Computed values

- interstitial In near the a-SiO$_{2}$/a-InGaZnO$_{4}$ interface in structure model 2, 3.7 Å into the amorphous SiO2 from interface 2, bonded to 4 O at charge +3, bonded to 1 O at charge +1: HISS (remark: one site in one model; includes a wider rearrangement of the stack; not converged with the cell's size; an unsure charge correction; the same calculation in HSE06 missed its lab check) E(+3/+1) − E$_{V}$, with E$_{V}$ of amorphous InGaZnO$_{4}$ 3.19 eV
- N_O near the a-Al$_{2}$O$_{3}$/a-InGaZnO$_{4}$ interface, 6.5 Å into the amorphous InGaZnO4 from interface 1: hybrid DFT (HSE06) (remark: one site in one model; a metastable level; the glass itself may hold the carrier; includes a wider rearrangement of the stack; an unsure charge correction; its depth differs with its charge; this method missed its lab check) E(+7/+6) − E$_{V}$, with E$_{V}$ of amorphous InGaZnO$_{4}$ 2.30 eV
- missing gallium atom with added H near the interface of amorphous HfO$_{2}$ on amorphous InGaZnO$_{4}$, 1.0 Å into the amorphous InGaZnO4 from interface 1: TASK (remark: one site in one model; the glass itself may hold the carrier; includes a wider rearrangement of the stack; an unsure charge correction; a broken-symmetry spin state; its depth differs with its charge; the same calculation in HSE06 missed its lab check) E(+4/+1) − E$_{V}$, with E$_{V}$ of amorphous InGaZnO$_{4}$ 0.38 eV